DFT results

We ran B3LYP-D4/C-PCM on the second intermediate in the aqueous cleavage of the Si-Ge bond of SiH(GeH3)(SiH3)-GeH3 (a cluster model of SiGe) by F⁻ (3 further explicit waters, etchant at 1 mol/L, associative path; at this point: with the bond broken and a new group on the center) and found that its Si–Ge(leaving group) distance is 3.576 Å, its Si–F distance to the incoming group is 1.692 Å and its ∠(new bond, bond to LG) is 166 deg.
When the second intermediate in the aqueous cleavage of the Si-Ge bond of SiH(GeH3)F-GeH3 (a cluster model of SiGe) by OH⁻ (3 further explicit waters, etchant at 1 mol/L, associative path; at this point: with the bond broken and a new group on the center) is calculated with B3LYP-D4/C-PCM, the Si–Ge(leaving group) distance is 4.169 Å, the Si–O distance to the incoming group is 1.638 Å and the ∠(new bond, bond to LG) is 96 deg.
When TS2 for HF-assisted Si–Ge hydrolysis of SiH2(GeH3)-GeH3 (SiGe cluster model) in water (3 further explicit waters, etchant at 1 mol/L, direct path with no adduct; at this point: 4 H transfers) is calculated with B3LYP-D4/C-PCM, the Si–Ge(leaving group) distance is 4.131 Å and the imaginary frequency magnitude is 1022 cm^-1.
When the first transition state in the aqueous oxidation of the Si-Ge bond of SiH2(OH)-Ge(GeH3)3 (a cluster model of SiGe) by HO2⁻ (3 further explicit waters, etchant at 1 mol/L, multistep oxidation; at this point: Si-O forms) is calculated with B3LYP-D4/C-PCM, the Si–Ge(leaving group) distance is 2.396 Å, the imaginary frequency magnitude is 75 cm^-1, the length of the forming Si–O bond is 2.332 Å and the bond angle between the attacking and departing groups is 83 deg.